Relaxed structures from a DFT study of the aqueous oxidation of the Ge-H bond of GeH(GeH3)2-H (a cluster model of germanium) by HO2⁻; 2 further explicit waters, one-step oxidation

They can include metastable forms and fragments. Learned potentials proposed many of the starting structures.

A reactant or product on its own (5 H and 4 O atoms, charge -1, singlet), relaxed in B3LYP-D4 in a continuum of water:
9
pbc="F F F"
O 1.19 -0.049 1.034
O -0.901 -1.224 0.041
O -0.104 1.721 -0.638
O -0.589 0.677 -1.531
H 1.972 -0.497 0.677
H -1.677 -1.113 0.609
H 0.527 1.23 -0.05
H 0.391 -0.606 0.724
H -0.807 -0.14 -0.865
